Computed values

| crystal | system | functional | remark | C44 [GPa] | C55 [GPa] | C66 [GPa] |
|---|---|---|---|---|---|---|
| polar orthorhombic (Pca21) HfO2 with Y on 6.25% of the cation sites and compensating vacancies on 1.56% of the O sites | (001) film with ε_xx = ε_yy = -2% in the film plane, one quasirandom Hf30Y2O63 supercell, monodomain, index 1 for the long axis, index 3 for the polarization direction relative to fluorite | GGA-PBEsol | not checked against measurements | 88 | 90 | 133 |
| polar orthorhombic (Pca21) Hf0.5Zr0.5O2 with Mg on 3.12% of the cation sites, compensating vacancies on 1.56% of the O sites and uncompensated vacancies on 3.12% of the O sites | stress-free, one quasi-random Zr16Hf15MgO61 cell, single domain, axis 1 the long one and 3 along the polarization as counted from fluorite | GGA-PBEsol | not checked against measurements | 73 | 75 | 110 |
| polar orthorhombic (Pca21) Hf0.5Zr0.5O2 with Te on 6.25% of the cation sites | stress-free, one quasi-random Hf15Zr15Te2O64 cell, single domain, axis 1 the long one and 3 along the polarization as counted from fluorite | r²SCAN | not checked against measurements | 90 | 88 | 119 |
| polar orthorhombic (Pca21) HfO2 with In on 6.25% of the cation sites and compensating vacancies on 1.56% of the O sites | (001) film with ε_xx = ε_yy = +2% in the film plane, one quasirandom Hf30In2O63 supercell, monodomain, index 1 for the long axis, index 3 for the polarization direction relative to fluorite | GGA-PBEsol | not checked against measurements | 80 | 66 | 97 |
| polar orthorhombic (Pca21) HfO2 with Gd on 12.5% of the cation sites and compensating vacancies on 3.12% of the O sites | (001) film at +2% biaxial strain, one quasi-random Hf28Gd4O62 cell, single domain, axis 1 the long one and 3 along the polarization as counted from fluorite | GGA-PBEsol | not checked against measurements | 71 | 33 | 86 |
| Ce-substituted Pca2₁ ZrO2, 6.25% of cation sites | (111) film with ε_xx = ε_yy = +3% in the film plane, one quasirandom Zr30Ce2O64 supercell, monodomain, index 1 for the long axis, index 3 for the polarization direction relative to fluorite | DFT-LDA | not checked against measurements | 70 | 44 | 83 |
| Al/Ta co-substituted Pca2₁ Hf0.5Zr0.5O2 (Al on 12.5% of cation sites, Ta on 12.5% of cation sites) | no applied stress, random alloy modelled by one Hf12Zr12Al4Ta4O64 SQS, single-domain, axis convention: 1 the longest axis, 3 parallel to P on the fluorite-referenced branch | r²SCAN | not checked against measurements; the polar phase is strongly distorted | 61 | 11 | 67 |
| polar orthorhombic (Pca2_1) ZrO2, Ce on 12.5% of cation sites, dopants filling adjacent cation planes in turn, planes normal to the polar phase's c axis | σ = 0, Zr28Ce4O64 simulation cell, monodomain, direction 1 = longest axis, direction 3 = +P defined from the fluorite structure | r²SCAN | not checked against measurements | 80 | 70 | 105 |
| polar orthorhombic (Pca21) Hf0.5Zr0.5O2 with Al on 6.25% of the cation sites, Sc on 6.25% of the cation sites and compensating vacancies on 3.12% of the O sites | stress-free, one quasi-random Hf14Zr14Al2Sc2O62 cell, single domain, axis 1 the long one and 3 along the polarization as counted from fluorite | GGA-PBEsol | not checked against measurements; a more distorted form of the stress-free polar phase is lower | 61 | 48 | 96 |
| Ga- and F-doped o-ZrO2 (Pca2₁), Ga on 12.5% of cation sites and F on 6.25% of anion sites | no applied stress, random alloy modelled by one Zr28Ga4O60F4 SQS, single-domain, axis convention: 1 the longest axis, 3 parallel to P on the fluorite-referenced branch | r²SCAN | not checked against measurements | 73 | 37 | 79 |
| Lu/Nb co-substituted Pca2₁ ZrO2 (Lu on 6.25% of cation sites, Nb on 6.25% of cation sites) | no applied stress, random alloy modelled by one Zr28Lu2Nb2O64 SQS, single-domain, axis convention: 1 the longest axis, 3 parallel to P on the fluorite-referenced branch | DFT-LDA | not checked against measurements | 85 | 91 | 128 |
| polar orthorhombic (Pca21) ZrO2 with Ta on 3.12% of the cation sites and N on 1.56% of the anion sites | stress-free, one quasi-random Zr31TaO63N cell, single domain, axis 1 the long one and 3 along the polarization as counted from fluorite | r²SCAN | not checked against measurements | 86 | 83 | 121 |
| Al/Nb co-substituted Pca2₁ HfO2 (Al on 3.12% of cation sites, Nb on 3.12% of cation sites) | no applied stress, random alloy modelled by one Hf30AlNbO64 SQS, single-domain, axis convention: 1 the longest axis, 3 parallel to P on the fluorite-referenced branch | HSE | not checked against measurements | 94 | 83 | 126 |
| polar orthorhombic (Pca21) Hf0.5Zr0.5O2 with La on 6.25% of the cation sites and compensating vacancies on 1.56% of the O sites | (001) film with ε_xx = ε_yy = +2% in the film plane, one quasirandom Hf15Zr15La2O63 supercell, monodomain, index 1 for the long axis, index 3 for the polarization direction relative to fluorite | DFT-LDA | not checked against measurements | 82 | 71 | 99 |
| polar orthorhombic (Pca21) ZrO2 with Al on 6.25% of the cation sites and compensating vacancies on 1.56% of the O sites | (001) film with ε_xx = ε_yy = 0% in the film plane, one quasirandom Zr30Al2O63 supercell, monodomain, index 1 for the long axis, index 3 for the polarization direction relative to fluorite | GGA-PBEsol | not checked against measurements | 60 | 45 | 87 |
| polar orthorhombic (Pca21) HfO2 | (111) film at +2% biaxial strain, single domain, axis 1 the long one and 3 along the polarization as counted from fluorite | r²SCAN | not checked against measurements | 90 | 69 | 117 |
| In/Nb co-substituted Pca2₁ ZrO2 (In on 3.12% of cation sites, Nb on 3.12% of cation sites) | no applied stress, random alloy modelled by one Zr30InNbO64 SQS, single-domain, axis convention: 1 the longest axis, 3 parallel to P on the fluorite-referenced branch | HSE | not checked against measurements | 88 | 79 | 118 |
| polar orthorhombic (Pca21) Hf0.5Zr0.5O2 with Ba on 6.25% of the cation sites and compensating vacancies on 3.12% of the O sites | (111) film with ε_xx = ε_yy = +2% in the film plane, one quasirandom Hf15Zr15Ba2O62 supercell, monodomain, index 1 for the long axis, index 3 for the polarization direction relative to fluorite | r²SCAN | not checked against measurements; the polar phase is strongly distorted | 71 | 21 | 47 |
| polar orthorhombic (Pca21) Hf0.5Zr0.5O2 with Ni on 6.25% of the cation sites and compensating vacancies on 3.12% of the O sites | no applied stress, random alloy modelled by one Hf15Zr15Ni2O62 SQS, single-domain, axis convention: 1 the longest axis, 3 parallel to P on the fluorite-referenced branch | DFT-LDA | not checked against measurements; the gap is narrow, which makes responses unsure | 74 | 81 | 106 |
| polar orthorhombic (Pca21) ZrO2 with Sr on 3.12% of the cation sites and compensating vacancies on 1.56% of the O sites | (001) film with ε_xx = ε_yy = +1% in the film plane, one quasirandom Zr31SrO63 supercell, monodomain, index 1 for the long axis, index 3 for the polarization direction relative to fluorite | r²SCAN | not checked against measurements | 79 | 66 | 97 |
| Al-substituted polar orthorhombic Hf0.5Zr0.5O2 with Al on 6.25% of cation sites, having compensating vacancies on 1.56% and uncompensated vacancies on 3.12% of its O sites | no applied stress, random alloy modelled by one Hf15Zr15Al2O61 SQS, single-domain, axis convention: 1 the longest axis, 3 parallel to P on the fluorite-referenced branch | HSE | not checked against measurements | 75 | 52 | 104 |
| Ti-substituted Pca2₁ Hf0.5Zr0.5O2, 6.25% of cation sites | (001) film with ε_xx = ε_yy = +1% in the film plane, one quasirandom Hf15Zr15Ti2O64 supercell, monodomain, index 1 for the long axis, index 3 for the polarization direction relative to fluorite | GGA-PBEsol | not checked against measurements | 79 | 66 | 109 |
| polar orthorhombic (Pca21) Hf0.5Zr0.5O2 with Ca on 3.12% of the cation sites and compensating vacancies on 1.56% of the O sites | (111) film with ε_xx = ε_yy = -1% in the film plane, one quasirandom Zr16Hf15CaO63 supercell, monodomain, index 1 for the long axis, index 3 for the polarization direction relative to fluorite | r2SCAN+rVV10 | not checked against measurements | 90 | 89 | 125 |
| polar orthorhombic (Pca2_1) ZrO2, Y on 6.25% of cation sites, Si on 3.12% of cation sites, compensating O vacancies on 1.56% of O sites | no applied stress, random alloy modelled by one Zr29Y2SiO63 SQS, single-domain, axis convention: 1 the longest axis, 3 parallel to P on the fluorite-referenced branch | r²SCAN | not checked against measurements | 69 | 61 | 98 |
| polar orthorhombic (Pca21) ZrO2 with Ce on 9.38% of the cation sites | stress-free, one quasi-random Zr29Ce3O64 cell, single domain, axis 1 the long one and 3 along the polarization as counted from fluorite | GGA-PBEsol | not checked against measurements | 77 | 76 | 109 |
| Ce-substituted Pca2₁ Hf0.5Zr0.5O2, 6.25% of cation sites | (001) film with ε_xx = ε_yy = -1% in the film plane, one quasirandom Hf15Zr15Ce2O64 supercell, monodomain, index 1 for the long axis, index 3 for the polarization direction relative to fluorite | GGA-PBEsol | not checked against measurements | 85 | 88 | 129 |
| orthorhombic Pca2₁ ZrO2 | stress-free, single domain, axis 1 the long one and 3 along the polarization as counted from fluorite | DFT-LDA | not checked against measurements | 87 | 94 | 131 |
| V-doped polar orthorhombic (Pca2_1) ZrO2 with V on 12.5% of the cation sites and compensating vacancies on 3.12% of the cation sites | no applied stress, random alloy modelled by one Zr27V4O64 SQS, single-domain, axis convention: 1 the longest axis, 3 parallel to P on the fluorite-referenced branch | GGA-PBEsol | not checked against measurements | 62 | 46 | 75 |
| polar orthorhombic (Pca21) HfO2 with Er on 6.25% of the cation sites and compensating vacancies on 1.56% of the O sites | (111) film at +2% biaxial strain, one quasi-random Hf30Er2O63 cell, single domain, axis 1 the long one and 3 along the polarization as counted from fluorite | r²SCAN | not checked against measurements | 81 | 49 | 100 |
| Al-substituted polar orthorhombic HfO2 with Al on 6.25% of cation sites, having compensating vacancies on 1.56% and uncompensated vacancies on 1.56% of its O sites | no applied stress, random alloy modelled by one Hf30Al2O62 SQS, single-domain, axis convention: 1 the longest axis, 3 parallel to P on the fluorite-referenced branch | r2SCAN+rVV10 | not checked against measurements | 79 | 69 | 117 |
| polar orthorhombic (Pca21) Hf0.5Zr0.5O2 with Sc on 12.5% of the cation sites and compensating vacancies on 3.12% of the O sites | no applied stress, random alloy modelled by one Hf14Zr14Sc4O62 SQS, single-domain, axis convention: 1 the longest axis, 3 parallel to P on the fluorite-referenced branch | GGA-PBEsol | not checked against measurements | 63 | 56 | 86 |
| Y/Ta co-substituted Pca2₁ ZrO2 (Y on 6.25% of cation sites, Ta on 6.25% of cation sites) | (001) film with ε_xx = ε_yy = +2% in the film plane, one quasirandom Zr28Y2Ta2O64 supercell, monodomain, index 1 for the long axis, index 3 for the polarization direction relative to fluorite | DFT-LDA | not checked against measurements | 82 | 77 | 107 |